compound	system	method	remark	result
α-cristobalite SiO2(101) with 4.9 single silanols per nm²	reaction Zr-O-H* + InMe3 → Zr-O-InMe2* + CH4 (next cycle's ligand exchange; following O-H* + ZrCl4 → O-ZrCl3* + HCl and then O-ZrCl3* + H2O → O-ZrCl2(OH)* + HCl and then O-ZrCl2(OH)* + H2O → O-ZrCl(OH)2* + HCl and then O-ZrCl(OH)2* + H2O → O-Zr(OH)3* + HCl; the grafted Zr is bonded to one O and one OH of the surface), 1.63 nm² cell	HSE06-D3(BJ)//r2SCAN+rVV10	not checked against measurements	ΔE_ads of the pre-reaction complex (negative when bound) -0.92 eV
Si(111), with one OH on each top Si atom	reaction O-H* + AlMe3 → O-AlMe2* + CH4 (first ligand exchange), cell area 1.15 nm²	HSE06-D3(BJ)//r2SCAN+rVV10 with a ωB97M-V cluster correction	not checked against measurements	ΔE_ads of the pre-reaction complex (negative when bound) -1.16 eV; overall reaction energy ΔE (isolated reactants → isolated products) -2.41 eV; ΔE (separated reactants → adsorbed products, before desorption) -2.20 eV
germanium (100) surface in the 2×1 reconstruction with one iodine atom at each end of every dimer	etch step (*Ge)2(*GeI)GeI + H2O(g) → (*Ge)2(*GeI)Ge(OH) + HI(g) (H2O replacing I), cell area 1.28 nm²	HSE06-D3(BJ)//r2SCAN+rVV10	not checked against measurements	ΔE_ads prior to reaction (< 0 when bound) -0.30 eV; overall reaction energy (isolated reactants to isolated products) 0.94 eV; energy of the adsorbed products relative to the separated reactants 0.52 eV; desorption energy E_des of the volatile product 0.42 eV
hydroxylated w-ZnO(0001) with 5.6 bridging OH nm⁻²	reaction O-ZnCl* + H2O → O-Zn(OH)* + HCl (co-reactant's ligand exchange; following O-H* + ZnCl2 → O-ZnCl* + HCl; the grafted Zn is bonded to one O and one OH of the surface), cell area 1.08 nm²	rev-vdW-DF2//r2SCAN+rVV10	not checked against measurements; includes a rearrangement of the surface; the polar slab has an unscreened field; the reference surface relaxed to a lower form; the surface rearranged as it relaxed	ΔE_ads of the pre-reaction complex (negative when bound) -1.35 eV